The (010) surface of CaMgGaTaO6 (Pc) (against: SiC) was studied in r2SCAN (remark: about 1.4 eV less on a face of like energy), where its ionisation potential from a semi-local functional equals 8.07 eV and its semilocal EA equals 3.34 eV.